Simulation summary

- BiSm₂Cs₃Te₆ [No. 12]: r²SCAN+rVV10 m_h* (∥ b) 1.3 m0, hole effective mass at 2 degrees from the crystallographic a direction 1.4 m0, hole effective mass at 2 degrees from the direction perpendicular to the ab plane 4.5 m0